## α-cristobalite SiO2(101) with 2.4 OSiMe3 and 2.4 OH per nm², band of the antisymmetric C-H stretch of CH3 bonded to Si (4 modes per cell) at the reacting site before the step O-H* + SiMe3(NMe2) → O-SiMe3* + HNMe2, 1.6 nm² cell
r2SCAN+rVV10 results
remark: such values missed their lab check in r2SCAN+rVV10; one of several forms of this termination
harmonic vibrational frequency (intensity-weighted average): 3103 cm^-1
Morse-corrected vibrational frequency: 2977 cm^-1
harmonic wavenumber after deuteration (H → D): 2294 cm^-1

## zinc-blende AlAs [F-43m], O on As's site next to O on As's site, charge +2, atom: Al with 2 O at 1.89 Å and 2 As at 2.58 Å, 1.9 Å from the defect
r²SCAN results
ground-state q<sub>Bader</sub>(Al): 2.20 e
change in Al Bader charge relative to the perfect crystal: 0.21 e

## AlN(10-10) slab whose top Al atoms each carry one NH<sub>2</sub> and whose top N atoms each carry one H, reaction N-H* + Ti(NMe2)4 → N-Ti(NMe2)3* + HNMe2 (first ligand exchange), 0.93 nm² cell
HSE06-D3(BJ)//r2SCAN+rVV10 results
computed band gap of the thin slab before the reaction step (surface states included): 4.89 eV
highest occupied level of the slab relative to the vacuum level before the reaction: -5.95 eV
E<sub>LUMO</sub> of the slab vs. vacuum (before the step): -1.06 eV

## α-Al<sub>2</sub>O<sub>3</sub> [R-3c, no. 167], substitutional Ge impurity at the Al site adjacent to a substitutional La impurity at the Al site, in its lowest form at each charge
HSE06 results
remark: the supercell may bias an open shell's anisotropy; not checked against measurements
minimum principal component of the elastic dipole tensor, charge state +2, Fermi level at the valence band maximum (positive for expansion): 28.3 eV
second-largest principal value of the elastic dipole tensor P<sub>ij</sub> at q = +2 with the Fermi level at the valence band edge (positive sign for expansion): 32.8 eV
P<sub>max</sub>(q = +2, E<sub>F</sub> = E<sub>VBM</sub>), largest eigenvalue of the elastic dipole tensor (positive = expansion): 36.2 eV

## ZnO, substitutional Cu impurity at the Zn site adjacent to a substitutional S impurity at the O site, charge 0, spin 1/2, about Cs symmetry, nucleus: O with 4 Zn at 1.96 to 1.98 Å, 5.33 Å from the atom with the most spin, mean of 2 alike
HSE06 results
isotropic hyperfine interaction with the oxygen-17 nucleus: -2.75 MHz
¹⁷O anisotropic hfi parameter (A∥ − a)/2: -0.69 MHz
¹⁷O nuclear quadrupole coupling e²Qq/h: 0.73 MHz
EFG asymmetry parameter η: 0.75
atomic spin population (Voronoi partitioning): 0.004 electrons
PAW-sphere p spin population of the atom: 0.003 electrons

## monoclinic ZrO2 [P21/c], C on O's site next to Sc on Zr's site, charge 0, spin 1/2, on the O site with 3 Zr at a mean 2.09 Å, about C1 symmetry, nucleus: Sc with 6 O at 2.07 to 2.26 Å and 1 C at 2.30 Å, part of the defect, 2.3 Å from the atom with the most spin
HSE06 results
remark: transition-metal guests' couplings missed their lab check; this charge is never the stable one
weakest principal component of the scandium-45 hyperfine interaction: -4.92 MHz
middle-magnitude principal ⁴⁵Sc HFCC: -8.79 MHz
scandium-45 principal hyperfine parameter of greatest magnitude: 17.9 MHz
⁴⁵Sc hyperfine A<sub>iso</sub> (core-polarization term): -7.10 MHz

## a-GaZnO (Ga:Zn = 2:1), O atom (bonded to 2 Ga and 1 Zn; 3.67 Å from the defect) at an O vacancy with one H 2.8 Å away (charge -1; as H on metal; the missing O was bonded to 2 Ga and 1 Zn; the metals nearest to the vacant site are Ga at 1.5 Å, Ga at 1.5 Å, Zn at 2.6 Å, Ga at 3.5 Å and Zn at 3.5 Å)
LAK on r2SCAN geometries results
remark: such values missed their lab check; a learned potential made the glass; metals trap two of the electrons
¹⁷O quadrupolar coupling constant C_Q: 4.03 MHz

## reactant complex of the gas-phase ligand exchange Cu(iPr-amd) + SiCl4 → CuCl + SiCl3N(C(CH3)(NCH(CH3)2))(CH(CH3)2), singlet; iPr-amd: N,N'-diisopropylacetamidinate
PBE0-D3(BJ)//ωB97X-D3(BJ) results
remark: not checked against measurements
H − H(separated reactants) at 298 K: -60.4 kJ/mol

## hydroxylated (111) surface of bixbyite-type In<sub>2</sub>O<sub>3</sub> with a bridging OH coverage of 3.4 nm⁻², C atom (in C6H18N3Ti; bonded to 3 H and N; one of 6 alike) of the adsorbed product of the step O-H* + Ti(NMe2)4 → O-Ti(NMe2)3* + HNMe2, coverage 0.56 per nm²
HSE06 ΔSCF on r2SCAN+rVV10 geometries results
remark: its lab check passed, but had no case like this; the product may have lower forms
E<sub>B</sub>(C 1s) (adsorbate-free surface E<sub>vac</sub> = 0, calibrated to one experimental line): 289.83 eV

## perovskite BaZrO3, stress-free, space group I4/mcm, pseudocubic axes a ≤ b ≤ c, single domain at 0 K and fixed strain
LDA results
remark: not checked against measurements
ε<sub>r</sub> along b between E = −1 and +1 MV/cm: 47.7
field-induced polarization along b at 1 MV/cm: 4.13 μC cm⁻²
b-axis energy storage density (ESD) at 1 MV/cm: 2.06 J/cm³

## a-SiO<sub>2</sub> on a-InGaZnO<sub>4</sub>, O atom (bonded to 1 Ga at 1.89 Å, 1 W at 1.90 Å and 1 In at 2.22 Å; bonded to the added W; 6.3 Å into the amorphous InGaZnO4 from the other interface) at W on Ga's site with added H (charge +3; spin moment 1 μB; 6.8 Å into the amorphous InGaZnO4 from the interface) in a stack
PBEsol ΔSCF on HSE06 geometries results
remark: atoms' shifts narrowly missed their lab check; one small model of the interface; includes a wider rearrangement of the stack; an unsure alignment
initial-state component of the O 1s binding-energy shift, referenced to the average peak position inside the pristine a-InGaZnO<sub>4</sub>: 1.61 eV
O 1s final-state shift, referenced to the mean peak position in the interior of the pristine amorphous InGaZnO<sub>4</sub>: -0.22 eV

## ML WSe<sub>2</sub>, etch step O3(g) → O (on 1 Se) + O2 (near the surface, with no covalent bond to it) (O3 breaking its O-O bond), 1.51 nm² cell
transition-state theory on HSE06-D3(BJ)//r2SCAN+rVV10 results
remark: not checked against measurements; a spin crossing wasn't calculated; its electronic state is in doubt
lg(k/s⁻¹) at 25 °C, reactant already adsorbed: -1.8
lg(k/s⁻¹) at 250 °C, reactant already adsorbed: 4.5

## conversion of surface-bound HCOOH to surface-bound CHOH and one O adatom on Ru(0001) with acac preadsorbed at an areal density of 2.5 nm⁻², 1.59 nm² cell, acac: acetylacetonate
optB88-vdW//rev-vdW-DF2 results
remark: not checked against measurements
surface reaction energy ΔE, each adsorbate in its own cell: -0.77 eV

## SiHCl<sub>3</sub>* → SiHCl<sub>2</sub>* + Cl* step on CoSi<sub>2</sub>(111) with Si termination and 3.4 EtCp per nm² preadsorbed, 1.49 nm² cell
harmonic transition-state theory on r2SCAN+rVV10//rev-vdW-DF2 results
remark: the same calculation in rev-vdW-DF2 missed its lab check on clean surfaces' barriers; the layer has a lower arrangement that the search missed; the barrier may be too high, as the path starts above the reactants' lowest state; the barrier may be too low, as DFT didn't follow the whole path
log10 of the rate constant of the forward reaction in s⁻¹ at 200 °C: -8.1
log10 of the rate constant of the forward reaction in s⁻¹ at 300 °C: -4.5
log10 of the rate constant of the forward reaction in s⁻¹ at 400 °C: -1.9
decadic logarithm of the reactive sticking coefficient at 300 °C in the absence of blocking by the layer: -17.0

## a single Fe adatom at a close-packed step of Rh(100)
RPBE results
total-energy difference, adatom at the base of the step minus adatom on the terrace: -0.286 eV

## LaCl3(10-10), reaction La(C2H5)2* + Cl* + C2H6(g) → La(C2H5)3* + HCl(g) at a top La atom (originally bonded to 8 Cl), 1.96 nm² cell
r2SCAN+rVV10 results
remark: not checked against measurements
reaction energy ΔE for taking up the ligand: 3.34 eV

## the gas-phase abstraction Nb(CH3)3Cl2 + OH → Nb(CH2)(CH3)2Cl2 + H2O
transition-state theory with Eckart tunneling on r2SCAN-D4//ωB97X-D3(BJ) results
remark: not checked against measurements
log₁₀ of the rate coefficient in cm³ molecule⁻¹ s⁻¹ at 100 °C in the high-pressure limit: -9.4
log₁₀ of the rate coefficient in cm³ molecule⁻¹ s⁻¹ at 200 °C in the high-pressure limit: -9.6
log₁₀ of the rate coefficient in cm³ molecule⁻¹ s⁻¹ at 300 °C in the high-pressure limit: -9.9
log₁₀ of the rate coefficient in cm³ molecule⁻¹ s⁻¹ at 400 °C in the high-pressure limit: -10.2

## reconstructed bare m-HfO<sub>2</sub> (001) doped with S on O sites (11.4 nm⁻²), recoil ejection of S from the surface, kick along the outward normal to the S atom, which has 6 S-Hf bonds to the surface and lies 1.84 Å below the highest atom, 1.06 nm² cell at 0 K, one trajectory after a recoil of 10.09 eV
r2SCAN molecular dynamics results
attractive force drawing S back to the surface after 72.79 fs: 1.25 eV/Å
attractive force drawing S back to the surface after 96.79 fs: 0.62 eV/Å
attractive force drawing S back to the surface after 129.79 fs: 0.23 eV/Å
attractive force drawing S back to the surface after 171.79 fs: 0.10 eV/Å

## a-InGaO (In:Ga = 2:1), O atom (neighbours Ga at 1.95 Å (which has 5 O), In at 2.11 Å (5 O), Ga at 2.17 Å (4 O), In at 2.26 Å (6 O); 2.43 Å from the defect) at an O vacancy with one H 2.8 Å away (charge -1; as H on metal; the missing O was bonded to 2 In and 2 Ga; the metals nearest to the vacant site are In at 1.8 Å, Ga at 1.9 Å, In at 2.2 Å, Ga at 2.5 Å and Ga at 3.6 Å)
LAK on r2SCAN geometries results
remark: such values missed their lab check; a learned potential made the glass; metals trap two of the electrons, and in HSE06 such forms are almost never as stable as charge +1; includes a lasting rearrangement of the glass
¹⁷O quadrupolar coupling constant C_Q: 2.36 MHz
EFG asymmetry parameter η: 0.77

## a-InGaO (In:Ga = 1:2), Ga atom (bonded to 4 O at 1.81 to 1.90 Å), defect-free, quenched sample 3
r2SCAN with semicore states results
remark: such values missed their lab check; a learned potential made the glass
C_Q (e²qQ/h) of ⁷¹Ga: 22.7 MHz

## reaction 3 Ni(CO)<sub>4</sub>(g) + Al(CH<sub>3</sub>)<sub>3</sub>(g) → Ni<sub>3</sub>Al(s) + 12 CO(g) + 3 CH<sub>3</sub>(g)
ωB97M(2) with measured sublimation enthalpies and rev-vdW-DF2's formation energy of the solid results
remark: the same calculation in ωB97M-V missed its lab check
heat of reaction at 298 K (ΔH): 15.58 eV

## amorphous mixed oxide of indium, gallium and zinc in the atomic proportions 2:3:1, O atom (neighbours In at 2.06 Å (which has 6 O), In at 2.09 Å (4 O), In at 2.12 Å (6 O); 3.33 Å from the defect) at an O vacancy with one H 4.0 Å away (charge 0; as H on metal; the missing O was bonded to 2 In and 2 Ga; the metals nearest to the vacant site are In at 1.7 Å, Zn at 1.8 Å, Ga at 2.2 Å, Ga at 3.2 Å and Ga at 3.6 Å)
r²SCAN results
remark: a learned potential made the glass; it may ionize in a larger cell; this form is never the stable one in HSE06
s contribution to the local spin moment in the PAW sphere: 0.006 electrons
atomic p spin population (PAW sphere): 0.051 electrons

## CH2 adsorbed on Mo(110) precovered with 1.1 PhMe per nm², 1.75 nm² cell
r2SCAN+rVV10//rev-vdW-DF2 results
remark: the same calculation in rev-vdW-DF2 missed its lab check on clean surfaces; the clean surface's cell may differ in width
E<sub>ads</sub> − E<sub>ads</sub>(clean surface), positive if weaker: 0.00 eV

## aqueous reaction between the F⁻ anion and SiF<sub>3</sub>-C(SiH<sub>3</sub>)<sub>3</sub> (a cluster analogue of SiC or SiCO) that breaks the Si–C linkage, 3 further explicit waters, etchant at 1 mol/L, associative path
ωB97M-V/C-PCM//B3LYP-D4 results
remark: this method missed its lab check; no saddle was found, so a constrained structure stands in for it
Gibbs energy of the third transition state relative to the separated reactants (Si-C breaks, 25 °C): 73.6 kJ/mol